When CoVAs$_2$ in Pmn2$_1$ is calculated with DFT-r2SCAN, the magnetization M is 0.52 μB per atom.
We ran DFT-HSE06 on YGdV2O6 in P4/mmm (on the lattice of LaGdV2O6) (remark: doubtful) and found that its magnetization M is 1.10 μB per atom.